Simulation summary

V2WIn (P4/mmm) was studied in PET-OMat-S (machine-learned potential), where its B0 equals 155 GPa. In₃Al₂As₃Sb₂ (R3m, No. 160) (biaxially strained by +3% in the (101̄0) plane, cell otherwise fixed) was studied in MACE-MPA-0 (machine-learned potential), where its min. optical phonon freq. at Γ (imag. as negative) equals 28.11 cm-1.